First-principles data

When gaseous ReCl2⁻ (quintet, anion of: rhenium dichloride) is calculated with ωB97X-D3(BJ), the Re Hirshfeld charge is -0.21 e, the Hirshfeld net atomic charge on each chlorine is -0.40 e, the unpaired spin population on rhenium from Hirshfeld analysis is 3.69 and the Hirshfeld spin population per Cl atom is 0.15.
We ran ωB97X-D3(BJ) on gaseous ReCl3 (name: rhenium trichloride) and found that its Re Hirshfeld charge is 0.47 e, its least positive chlorine partial atomic charge (Hirshfeld) is -0.16 e, its maximum Cl partial atomic charge (Hirshfeld) is -0.15 e, its unpaired spin population on rhenium from Hirshfeld analysis is 3.36, its lowest Hirshfeld atomic spin density among the Cl atoms is 0.17 and its highest Hirshfeld spin population among the chlorine atoms is 0.23.
We ran ωB97X-D3(BJ) on gaseous Re(OH)⁻ (sextet, anion of: hydroxorhenium) and found that its Re Hirshfeld charge is -0.61 e, its Hirshfeld (stockholder) charge of coordinated OH is -0.39 e, its unpaired spin population on rhenium from Hirshfeld analysis is 4.83 and its Hirshfeld spin density on the hydroxide ligand is 0.17.
We ran ωB97X-D3(BJ) on gaseous ReH2 (name: rhenium dihydride) (remark: a ground state's spin is unsure) and found that its Re Hirshfeld charge is 0.33 e, its Hirshfeld net atomic charge on each hydrogen is -0.17 e, its unpaired spin population on rhenium from Hirshfeld analysis is 4.86 and its Hirshfeld spin population per H atom is 0.07.